Computed values

F on O's site next to N on O's site in cubic Y2O3 (Ia-3) (charge -1, spin 1/2, about C1 symmetry, nucleus: Y with 5 O at 2.22 to 2.35 Å and 1 F at 2.43 Å, 4.02 Å from the atom with the most spin) was studied in r²SCAN on HSE06 geometries (remark: hardly checked against measurements for such a metal; this charge is never the stable one; the orbital term is left out, and may be large; the isotropic part lacks core polarization), where its isotropic HFCC of ⁸⁹Y equals -30.7 MHz and its ⁸⁹Y uniaxial hyperfine constant (A∥ − a_iso)/2 equals -3.74 MHz.